1. tetragonal Sr2HfTiO6 (P4mm, #99), under biaxial strain of +4.5% in the (001) plane: DFT (PBEsol) strain perpendicular to the (001) plane -2.525 %
2. tetragonal HfTiO4 (I4_1md, #109), under biaxial strain of +1.5% in the (001) plane: DFT (PBEsol) strain perpendicular to the (001) plane -0.886 %
3. tetragonal SiS2, under biaxial strain of -1.5% in the (001) plane: DFT-LDA strain perpendicular to the (001) plane 1.823 %
4. tetragonal MnFeNi2 (I-4m2, #119), under biaxial strain of +2.4% in the (001) plane: DFT (PBEsol) (remark: not the ground state) strain perpendicular to the (001) plane -3.071 %
5. Nb5Ge3 (I4/mcm), +1% biaxial strain in the (001) plane: DFT (r2SCAN) strain perpendicular to the (001) plane -0.750 %
6. chalcopyrite CuInSe2 (I-42d, #122), under biaxial strain of +2% in the (001) plane: DFT (PBE) strain perpendicular to the (001) plane -2.548 %
7. tetragonal HfO2, under biaxial strain of +0.75% in the (001) plane: DFT (PBE) strain perpendicular to the (001) plane -0.279 %
8. tetragonal Mn6PtNiN2 (P4/mmm, #123), under biaxial strain of -2.4% in the (001) plane: DFT-LDA strain perpendicular to the (001) plane 1.254 %
9. tetragonal CuO (P4_2/mmc, #131), under biaxial strain of +1% in the (001) plane: DFT (PBE) strain perpendicular to the (001) plane -0.720 %
10. monoclinic AuCu3Sn4 (C2/m, #12), under biaxial strain of -2.25% in the (001) plane: DFT (PBEsol) (remark: doubtful) strain perpendicular to the (001) plane 2.035 %
11. tetragonal YInN2 (P4/mmm, #123), under biaxial strain of +2% in the (001) plane: DFT (PBEsol) strain perpendicular to the (001) plane -1.260 %
12. tetragonal BaCaTi2O6 (P4mm, #99), under biaxial strain of +3% in the (001) plane: DFT (PBE) strain perpendicular to the (001) plane -7.765 %
13. tetragonal RuFe2Pd (P4/mmm, #123), under biaxial strain of -0.8% in the (001) plane: DFT (PBE) (remark: doubtful) strain perpendicular to the (001) plane 1.158 %
14. tetragonal AgInCr2O8 (I-4, #82), under biaxial strain of -0.8% in the (001) plane: DFT (PBE) (remark: doubtful) strain perpendicular to the (001) plane 1.237 %
15. tetragonal AlGaP2 (P-4m2, #115), under biaxial strain of -2% in the (001) plane: DFT (PBEsol) strain perpendicular to the (001) plane 1.896 %
16. tetragonal GeSi7 (P-4m2, #115), under biaxial strain of -3% in the (001) plane: DFT (PBE) strain perpendicular to the (001) plane 2.213 %
17. tetragonal Al3As2Sb (I-4m2, #119), under biaxial strain of +2% in the (001) plane: DFT (PBE) strain perpendicular to the (001) plane -1.952 %
18. Cd2HgTe3 (I-4m2), -2.4% biaxial strain in the (001) plane: DFT (PBEsol) strain perpendicular to the (001) plane 3.261 %
19. orthorhombic CdCO (I2_12_12_1, #24), under biaxial strain of +3% in the (001) plane: DFT (PBEsol) strain perpendicular to the (001) plane -2.474 %
20. CeScSi-type GdTiGe, under biaxial strain of -1% in the (001) plane: DFT (PBEsol) strain perpendicular to the (001) plane 0.649 %
21. tetragonal PtNi3Al4 (P4/mmm, #123), under biaxial strain of +0.8% in the (001) plane: DFT (PBE) strain perpendicular to the (001) plane -1.293 %
22. SnCSi6 (P-42m), -0.5% biaxial strain in the (001) plane: DFT (PBE) strain perpendicular to the (001) plane 0.437 %
23. tetragonal AlVSe4 (I-4, #82), under biaxial strain of -2.4% in the (001) plane: DFT (PBEsol) strain perpendicular to the (001) plane 1.936 %
24. Al5As4Sb (I-4m2), +0.5% biaxial strain in the (001) plane: DFT (PBEsol) strain perpendicular to the (001) plane -0.518 %